Computed values

Task: estimate the PBEsol result for RaSr$_{2}$Se$_{3}$ (P$\bar{3}$m1) (biaxial ε$_{∥}$ = +1%, (11$\bar{2}$0) plane).
Answer: static ε$_{r}$ 12.8